According to PBEsol ΔSCF on r²SCAN+rVV10 geometries, a surface Ni atom (bonded to 4 Si, and to Zr of the adsorbate; 0.1 Å below the adsorbate-free surface's top heavy atom) beside intact adsorbed Zr(NMe2)4 on bare NiSi(010), in the setting Pnma, whose b is the shortest axis (coverage 0.44 per nm²) (remark: its lab check passed, but had no case like this; the thin slab distorts; the surface is metastable, as it has a lower form; partly dissociated, with a bond stretched by over 18%; its calibration, in a metal, may not carry over) has a core-level Ni 2p3/2 binding energy (from the Fermi level, calibrated to one measured line) of 853.06 eV.